Calculated properties

orthorhombic CuMn2O4 (Imma) by r2SCAN+U -> heat of formation -1.65 eV/atom
monoclinic CaSiS3 (C2/c) by r2SCAN+rVV10 -> heat of formation -1.41 eV/atom
orthorhombic Ba6Ti3Te2O18 (Imm2) by DFT (r2SCAN) -> heat of formation -2.78 eV/atom
MgSnS2 (Pnma) by HSE06+D3 -> heat of formation -1.02 eV/atom
Co5Pt4 (C2/m) by DFT (r2SCAN) -> heat of formation -0.07 eV/atom
Mg6AsP3 (Ia-3) by r2SCAN+rVV10 -> heat of formation -0.80 eV/atom
rhombohedral Sr2IrBe (R3m) by DFT (r2SCAN) -> heat of formation -0.31 eV/atom
tetragonal LiCu2TaSe4 (P-42m) by DFT (r2SCAN) -> heat of formation -0.80 eV/atom
rhombohedral Be2(BO3)F (R-3c) by DFT (r2SCAN) -> heat of formation -3.01 eV/atom
orthorhombic La2NdCuAl2O9 (Imma) by DFT (r2SCAN) -> heat of formation -3.14 eV/atom
tetragonal Fe2MnAl (I4/mmm) by DFT (r2SCAN) -> heat of formation -0.10 eV/atom
cubic Ge (I-43m) by r2SCAN+rVV10 -> heat of formation 0.11 eV/atom
monoclinic LiY2AgTe4 (P2_1) by r2SCAN+rVV10 -> heat of formation -1.28 eV/atom
tetragonal NaSc5Ir4Au2 (P4/mmm) by DFT (r2SCAN) -> heat of formation -0.95 eV/atom
tetragonal Cs4In5TaSe12 (I-42m) by hybrid DFT (HSE06) -> heat of formation -0.97 eV/atom
monoclinic WTe2 (C2/m) by r2SCAN+rVV10 -> heat of formation -0.11 eV/atom [lab value: WTe2 (Pmn21): formation enthalpy = -38 kJ/mol (single crystal, 298.15 K, fluorine combustion calorimetry)]
monoclinic NaMgZnBeScSe5 (Pm) by DFT (r2SCAN) -> heat of formation -1.34 eV/atom
cubic Mo2Be3Si (P4_332) by DFT (r2SCAN) -> heat of formation -0.38 eV/atom
cubic CaB6 (Pm-3m) by r2SCAN+rVV10 -> heat of formation -0.47 eV/atom [lab value: formation enthalpy = -0.177 eV/atom (298 K)]
orthorhombic Ca3Sn2O7 (Pnma) by DFT (r2SCAN) -> heat of formation -2.61 eV/atom
Zn2SnO2 (P2/m) by r2SCAN+rVV10 -> heat of formation -1.22 eV/atom
monoclinic La2ScZrSnSiN (C2/m) by DFT (r2SCAN) -> heat of formation -1.17 eV/atom
CsC6 (R-3m) by r2SCAN+rVV10 -> heat of formation -0.09 eV/atom
KLaF4 (P-6) by DFT (PBEsol) -> heat of formation -3.72 eV/atom
tetragonal Rb4SrZr8W52Bi8 (P4/mmm) by DFT (PBEsol) -> heat of formation -0.04 eV/atom
tetragonal Li2Sr3Sc2O5Te2 (I4/mmm) by DFT (r2SCAN) -> heat of formation -2.79 eV/atom
tetragonal Zr5Ta4C5N4 (I4/mmm) by DFT (r2SCAN) -> heat of formation -1.25 eV/atom
trigonal CsAl2Ti4N3 (P-3), spin polarization neglected by r2SCAN+rVV10 -> heat of formation -1.26 eV/atom
tetragonal NiCu2Ag3Al2 (P4/nmm) by DFT (r2SCAN) -> heat of formation -0.23 eV/atom
MgAl2Sb2Te (Imm2) by r2SCAN+rVV10 -> heat of formation -0.43 eV/atom
NiPdSi2 (P21/m) by DFT (r2SCAN) -> heat of formation -0.47 eV/atom
monoclinic Mg (P2/m) by r2SCAN+rVV10 -> heat of formation 0.06 eV/atom